First-principles data

## La5Ag4Cu in P4/mmm, (110) surface, 10.4 Å film
r2SCAN+rVV10 results
workfunction: 2.9 eV

## NiRhNb in Amm2, orthorhombic, (100)-oriented surface, 9.6 Å film
LDA results
workfunction: 4.7 eV

## Sn2ZnLu, (100) surface slab, about 8 Å thick
HSE06 results
workfunction: 3.9 eV

## InCu2Hf, (110) surface slab, about 9 Å thick
HISS results
workfunction: 4.7 eV

## ReMo3WS10 in Cm, monoclinic, 2D sheet, 1 layer
rVV10 results
workfunction: 4.3 eV

## Ni2Pd4Ge2Si in Amm2, orthorhombic, (010)-oriented surface, 21.7 Å film
r2SCAN results
workfunction: 4.6 eV

## CN in Pnnm, (010) surface, 15.8 Å film
PBEsol results
remark: doubtful
workfunction: 4.2 eV

## BaAu2GaAl in I-4m2, (100) surface, 6.7 Å film
PBEsol results
remark: doubtful
workfunction: 3.4 eV

## NiCa6As2 in P-62m, hexagonal, (10-10)-oriented surface, 6.8 Å film
LDA results
workfunction: 2.5 eV

## RuAl8, (100) film, about 13 Å thick ({110} on the underlying cubic axes)
HSE06 results
workfunction: 3.9 eV

## MoTi4 in I4/m, tetragonal, (100)-oriented surface, 10.7 Å film
r2SCAN+D3(BJ)-ATM results
workfunction: 3.8 eV

## Y3GeTe2 in P-3m1, trigonal, (11-20)-oriented surface, 8.5 Å film
r2SCAN results
workfunction: 3.3 eV

## Al3Ni2CoRu2 in R3m, rhombohedral, (11-20)-oriented surface, 4.1 Å film
HSE06 results
workfunction: 4.6 eV

## YAg2GaAl in P4/nmm, (100) surface, 8.3 Å film
PBEsol results
workfunction: 4.1 eV

## Ga2Au2Y in I4/mmm, tetragonal, (100)-oriented surface, 6.0 Å film
r2SCAN results
workfunction: 4.0 eV

## Zr3RuRh2 in P-3m1, (10-10) surface, 15.9 Å film
PBEsol results
workfunction: 3.8 eV

## Ba2O in P4/nmm, tetragonal, (100)-oriented surface, 10.1 Å film
r2SCAN results
workfunction: 2.1 eV

## ScCoFeGe2 in I-4m2, (100) surface, 7.7 Å film
HISS results
remark: doubtful
workfunction: 4.5 eV

## Zn5CuAg4 in P4/mmm, tetragonal, (110)-oriented surface, 8.3 Å film
r2SCAN results
workfunction: 4.5 eV

## Sc4Bi2O in I4/mmm, (100) surface, 10.7 Å film
PBEsol results
workfunction: 3.3 eV

## Rh3In4 in R-3m, (0001) surface, 7.2 Å film
r2SCAN results
workfunction: 4.2 eV

## Ni3Si4 in R-3m, rhombohedral, (10-11)-oriented surface, 9.3 Å film
MVS results
workfunction: 5.1 eV

## EuPtGe3 in I4mm, (100) surface, 6.7 Å film
PBEsol results
workfunction: 4.1 eV

## La2C2O, (010) surface slab, about 9 Å thick (on the ordered crystal's own axes), with N for the outermost C
HISS results
workfunction: 1.6 eV